compound & symmetry & method & remark & result \\
\hline
malayaite (CaSnSiO$_5$) & - & r2SCAN meta-GGA & - & magnetic moment 0.00 μ_B/atom \\
La3P2Te & P-3m1 & r2SCAN meta-GGA & - & reflectivity difference ΔR between polarisations at λ = 633 nm 1 points; ⟨ε$_2$^inter⟩ (λ = 800–2500 nm) 7.7; average 700–1350 nm optical absorption per particle volume for a small spherical nanoparticle in water 11.9 μm² per μm³; average 400–700 nm optical absorption per particle volume for a small spherical nanoparticle in water 7.3 μm² per μm³ \\
In2AsS & P4/mmm & r2SCAN meta-GGA & - & G-modulus 41 GPa; elastic modulus 103 GPa \\
Tl$_2$HgSnS$_4$ & I$\bar{4}$2m & r²SCAN+rVV10 & without LO-TO splitting & highest Γ-point phonon frequency 349 cm^-1 \\